Computed values

C-type Y2O3, vacancy-assisted diffusion of substitutional Ga on Y sites, path: the lowest for long-range travel, charge -3
functional: DFT-r2SCAN
remark: a rival form or path lies close; not checked against measurements
minimum eigenvalue of ΔP_ij = P_ij(saddle) − ⟨P_ij(ground state)⟩, averaged over orientations, P being the elastic dipole tensor (positive for expansion): -4.0 eV
second-largest eigenvalue of the migration dipole tensor P_sad − ⟨P_gs⟩, ground state averaged over its orientations, positive sign for dilation: 12.6 eV
highest principal value of the activation elastic dipole tensor (saddle point minus orientation-averaged ground state, positive for expansion): 15.6 eV

GaAs, S interstitial migration, path: the lowest for long-range travel, charge 0
functional: DFT-HSE06
remark: the same calculation in r2SCAN missed its lab check
minimum eigenvalue of ΔP_ij = P_ij(saddle) − ⟨P_ij(ground state)⟩, averaged over orientations, P being the elastic dipole tensor (positive for expansion): -5.3 eV
second-largest eigenvalue of the migration dipole tensor P_sad − ⟨P_gs⟩, ground state averaged over its orientations, positive sign for dilation: 4.0 eV
highest principal value of the activation elastic dipole tensor (saddle point minus orientation-averaged ground state, positive for expansion): 5.7 eV

W, vacancy-assisted diffusion of substitutional Pt on W sites, path: the lowest for long-range travel
functional: DFT-r2SCAN
remark: the same calculation in PBEsol missed its lab check
minimum eigenvalue of ΔP_ij = P_ij(saddle) − ⟨P_ij(ground state)⟩, averaged over orientations, P being the elastic dipole tensor (positive for expansion): -3.6 eV
second-largest eigenvalue of the migration dipole tensor P_sad − ⟨P_gs⟩, ground state averaged over its orientations, positive sign for dilation: 3.9 eV
highest principal value of the activation elastic dipole tensor (saddle point minus orientation-averaged ground state, positive for expansion): 6.4 eV

rutile GeO2, vacancy-assisted diffusion of substitutional Sn on Ge sites, path: the lowest for long-range travel along one line, charge -4
functional: DFT-r2SCAN
remark: a rival form or path lies close; not checked against measurements
minimum eigenvalue of ΔP_ij = P_ij(saddle) − ⟨P_ij(ground state)⟩, averaged over orientations, P being the elastic dipole tensor (positive for expansion): -12.0 eV
second-largest eigenvalue of the migration dipole tensor P_sad − ⟨P_gs⟩, ground state averaged over its orientations, positive sign for dilation: -7.3 eV
highest principal value of the activation elastic dipole tensor (saddle point minus orientation-averaged ground state, positive for expansion): 20.8 eV

3C-SiC (F-43m), Co migration by the interstitial mechanism, path: the lowest for long-range travel, charge +1
functional: DFT-r2SCAN
remark: not checked against measurements
minimum eigenvalue of ΔP_ij = P_ij(saddle) − ⟨P_ij(ground state)⟩, averaged over orientations, P being the elastic dipole tensor (positive for expansion): -5.1 eV
second-largest eigenvalue of the migration dipole tensor P_sad − ⟨P_gs⟩, ground state averaged over its orientations, positive sign for dilation: 4.8 eV
highest principal value of the activation elastic dipole tensor (saddle point minus orientation-averaged ground state, positive for expansion): 16.3 eV

HfSiO4 (I41/amd), Ni migration by the interstitial mechanism, path: the lowest for long-range travel along one line, charge 0
functional: DFT-HSE06
remark: not checked against measurements
minimum eigenvalue of ΔP_ij = P_ij(saddle) − ⟨P_ij(ground state)⟩, averaged over orientations, P being the elastic dipole tensor (positive for expansion): -1.7 eV
second-largest eigenvalue of the migration dipole tensor P_sad − ⟨P_gs⟩, ground state averaged over its orientations, positive sign for dilation: -1.2 eV
highest principal value of the activation elastic dipole tensor (saddle point minus orientation-averaged ground state, positive for expansion): 2.2 eV

cubic BAs (F-43m, cubic), Hf interstitial migration, path: the lowest for long-range travel, charge +2
functional: DFT-PBEsol
remark: not checked against measurements
minimum eigenvalue of ΔP_ij = P_ij(saddle) − ⟨P_ij(ground state)⟩, averaged over orientations, P being the elastic dipole tensor (positive for expansion): -19.6 eV
second-largest eigenvalue of the migration dipole tensor P_sad − ⟨P_gs⟩, ground state averaged over its orientations, positive sign for dilation: -0.8 eV
highest principal value of the activation elastic dipole tensor (saddle point minus orientation-averaged ground state, positive for expansion): 28.3 eV

ZrSiO4 (I41/amd), Cl migration by the interstitial mechanism, path: the lowest for long-range travel along one line, charge +1
functional: DFT-HSE06
remark: a rival form or path lies close; not checked against measurements
minimum eigenvalue of ΔP_ij = P_ij(saddle) − ⟨P_ij(ground state)⟩, averaged over orientations, P being the elastic dipole tensor (positive for expansion): -6.6 eV
second-largest eigenvalue of the migration dipole tensor P_sad − ⟨P_gs⟩, ground state averaged over its orientations, positive sign for dilation: 0.4 eV
highest principal value of the activation elastic dipole tensor (saddle point minus orientation-averaged ground state, positive for expansion): 19.3 eV

Cu2O (Pn-3m), P migration by the interstitial mechanism, path: the lowest for long-range travel, charge +1
functional: DFT-r2SCAN
remark: a rival form or path lies close; not checked against measurements
minimum eigenvalue of ΔP_ij = P_ij(saddle) − ⟨P_ij(ground state)⟩, averaged over orientations, P being the elastic dipole tensor (positive for expansion): -7.2 eV
second-largest eigenvalue of the migration dipole tensor P_sad − ⟨P_gs⟩, ground state averaged over its orientations, positive sign for dilation: -5.5 eV
highest principal value of the activation elastic dipole tensor (saddle point minus orientation-averaged ground state, positive for expansion): -2.9 eV

wurtzite BeO (P63mc), Ca migration by the interstitial mechanism, path: the lowest for long-range travel within one plane, charge +2
functional: DFT-PBEsol
remark: depends on the cell's size; not checked against measurements
minimum eigenvalue of ΔP_ij = P_ij(saddle) − ⟨P_ij(ground state)⟩, averaged over orientations, P being the elastic dipole tensor (positive for expansion): -8.6 eV
second-largest eigenvalue of the migration dipole tensor P_sad − ⟨P_gs⟩, ground state averaged over its orientations, positive sign for dilation: -6.6 eV
highest principal value of the activation elastic dipole tensor (saddle point minus orientation-averaged ground state, positive for expansion): 15.3 eV

CaF2 (Fm-3m, cubic), Hf interstitial migration, path: the lowest for long-range travel, charge +2
functional: DFT-PBEsol
remark: a rival form or path lies close; the supercell may bias an open shell's anisotropy; not checked against measurements
minimum eigenvalue of ΔP_ij = P_ij(saddle) − ⟨P_ij(ground state)⟩, averaged over orientations, P being the elastic dipole tensor (positive for expansion): -0.6 eV
second-largest eigenvalue of the migration dipole tensor P_sad − ⟨P_gs⟩, ground state averaged over its orientations, positive sign for dilation: 8.2 eV
highest principal value of the activation elastic dipole tensor (saddle point minus orientation-averaged ground state, positive for expansion): 12.0 eV